LDA on r2SCAN+rVV10 geometries predicts that the 6-cation-layer rutile (P42/mnm) TiO2(110) slab in vacuum (2×1 cell, bare, doped with 1 Ba for Ti and 1 O vacancy per 38 Å² cell, dopants in the outermost cation layer) (remark: the same calculation in r2SCAN+rVV10 missed its lab check) has a segregation energy of Ba from the film's middle, negative if favorable of -1.731 eV per Ba.